Computed values

1. cubic Rh in Fm-3m, cubic, intrinsic-type stacking fault on the (111) plane, under 3% compressive strain along the plane's normal, counting the work against that constant stress: r²SCAN (remark: rough) expansion normal to the fault plane -0.01 Å
2. Mo(110) surface with a 1/2 ML (2×1) oxygen overlayer in threefold sites, C atom (bonded to 2 H, C and Al, and to Mo of the surface) of intact adsorbed AlEt3, coverage 0.89 per nm²: RPBE ΔSCF on r²SCAN+rVV10 geometries (remark: its lab check passed, but had no case like this; at best metastable, as a reacted form is lower) E_B(C 1s) (E_F = 0, calibrated to one experimental line) 283.28 eV
3. gallium-doped germanium (Fd-3m) with a substitutional dopant concentration of 8.1×10²⁰ cm⁻³ (1.85 at.%), periodic array of neutral dopants, at the undoped r2SCAN lattice, no spin-orbit coupling, conduction band edge taken at L: LAK on r²SCAN geometries (remark: not checked against measurements) VBM position above E_F in the charged, jellium-compensated undoped cell with the same hole count 0.357 eV
4. oxygen-deficient tetragonal HfO2 (P42/nmc), 3.12% of O sites vacant with no charge compensation, clamped to the polar phase's (111) plane at -2% biaxial strain, in its own lowest orientation, Hf32O62 cell: GGA-PBEsol (remark: not checked against measurements; the tetragonal cell is distorted, and is tetragonal only on average) mean high-frequency relative permittivity 5.41